| Compound | Case | Functional | Remark | Result |
|---|---|---|---|---|
| amorphous SiO2 with 4.1 OH/nm² | reaction C2H2N3* + H* → triazole at a full inhibitor layer of 1,2,4-triazole (bound by triazole + OH* → C2H2N3* + H2O; 3.4 per nm²), supercell area of 1.45 nm² | rev-vdW-DF2//r2SCAN+rVV10 | r2SCAN+rVV10 missed its lab check on layers' densities and losses; a lower path may exist; one patch of a glass that a learned potential made; the products lie above the transition state; the slab has a lower form | energy barrier to reaction 0.91 eV |
| H-terminated Si0.5Ge0.5(100)-(2×1) with one H per dimer atom | etch step (*Si)2SiF2 + HF(g) → (*Si)SiF3 + *SiH (HF breaking the Si-Si back bond; once the site has reacted with 1 HF), reacting Si initially bonded to two F (1.60, 1.61 Å) and two Si (2.34, 2.35 Å), breaking the 2.35 Å bond, cell area 1.22 nm² | HSE06-D3(BJ)//r2SCAN+rVV10 with a CCSD(T) cluster correction | r2SCAN+rVV10 missed its lab check on barriers; a lower path may exist; one random arrangement of the alloy | activation energy from the adsorbed state 1.92 eV; relative TS energy (separated reactants = 0) 1.68 eV; reverse activation barrier 2.95 eV |
| Si(100)-(2×1) with one Si–OH and one Si–H per dimer and all Si–OH sites along the same edge of the row | reaction aniline → NHPh* + H* (by N-H scission, opening one of the surface's Si-Si bonds), supercell area of 1.18 nm² | ωB97M-V//r2SCAN+rVV10 | r2SCAN+rVV10 missed its lab check on barriers; the saddle covers only part of the step | activation barrier from the adsorbed state 1.17 eV; ETS − E(separated reactants) 0.40 eV |
| non-crystalline Si3N4 with 4.3 surface NH2 and 4.3 surface NH per square nanometer | reaction [C2H3O2]* + Mo(PhEt)2 → [C2H3O2]Mo(PhEt)* + PhEt (Mo(PhEt)2 = bis(ethylbenzene)molybdenum) at a full inhibitor layer of acetic acid (bound by AcOH + NH2* → C2H3O2* + NH3; 4.3 per nm²), supercell area of 1.16 nm² | r2SCAN+rVV10 | not checked against measurements; crowded by its periodic images; from a constrained structure, not a true saddle; its edge-sharing tetrahedra may be unusually reactive; one patch of a glass that a learned potential made; the slab has a lower form; the top may be a constrained point on the way into the layer | activation barrier from the adsorbed state 2.47 eV |